formula	case	theory	Rh-C distance in the transition state (breaking bond) [Å]	magnitude of the transition state's imaginary frequency (rigid slab) [cm-1]	net Bader charge on the adsorbate in the transition state [e]	zero-point correction to the forward barrier [eV]
reaction Rh(hfac)(CO)2* → Rh(hfac)(CO)* + CO* on Rh(211) precovered with 5.6 Al per nm²	1.78 nm² cell, hfac: hexafluoroacetylacetonate	rev-vdW-DF2	2.83	172	-2.47	-0.02